With r2SCAN meta-GGA, we obtain for a neutral Nb monovacancy in Nb₄NiGa [P4/mcc, No. 124] (cell size N_atoms = 24) a mean outward displacement of first-shell atoms from the defect site of -0.133 Å and a maximum change in position of a host atom of 0.296 Å. With MACE-MPA-0 (machine-learned potential), we obtain for an Al dopant on a Sn site (site 3 of 3) in Pb₅Sn₃S₄Se₄ [Pmm2, No. 25] (1 out of 6) a substitutional energy of 0.0 eV. With EV93, we obtain for PtNi₂ [C2/m, No. 12] an electronic DOS in a window of about ±0.2 eV centered on the Fermi energy of 1.422 states/eV per atom, a spin polarization around the Fermi energy of -70.43 % and a maximum spin magnetic moment on a single atom of 0.748 Bohr magnetons. Calculations on As substituting for Se (site 2 of 3) in TiMoSe3Te [P3m1] (1 in 12) with rVV10 yield an electronic DOS in a window of about ±0.4 eV centered on the Fermi energy of 0.543 states/eV per atom. With MS-B86bl, we obtain for the (100) surface of IrCu [C2/m] (10.7 Å film) an electronic DOS in a window of about ±0.2 eV centered on the Fermi energy of 1.248 states/eV per atom. Calculations on a two-dimensional structure of Sb₂Se₃ [P2₁/c, No. 14] (2-layer slab) with r2SCAN+D3(BJ) yield an energy of cleavage of 0.4 J m⁻². Calculations on Ir₂InO₆ [P3̄1m, No. 162] with HSE06 hybrid DFT (remark: doubtful: it includes the strain energy of another functional's geometry) yield a ΔH_f of -0.8 eV per atom. Calculations on the Ir₃ZnGa₂(110) surface [P4/mmm, No. 123] (4.3 Å thick layer) with r2SCAN meta-GGA yield an E_vac − E_F of 5.0 eV. With r2SCAN+D3(BJ), we obtain for a two-dimensional structure of Sb₂SSeTe [Cm, No. 8] (1-layer) (remark: doubtful) an ionization potential of 5.6 eV. With DFT-LDA, we obtain for an Ag dopant on a Si site in β-Si₃N₄ (1 out of 18) (remark: doubtful: it includes the strain energy of another functional's geometry) a substitutional energy of 10.2 eV. Calculations on a neutral Ni vacancy (site 4 of 5) in Ni5Cu7 [Pmm2] (48-atom cell) with r2SCAN+rVV10 yield an electronic DOS in a window of about ±0.4 eV centered on the Fermi energy of 0.787 states/eV per atom, a spin polarization around the Fermi energy of -47.06 %, a net μ_spin per cell of 8.66 Bohr magnetons and a maximum spin magnetic moment on a single atom of 0.670 Bohr magnetons. Calculations on CaPd₃Al₂ [P6/mmm, No. 191] with TPSS (remark: doubtful) yield an electronic DOS in a window of about ±0.4 eV centered on the Fermi energy of 0.290 states/eV per atom.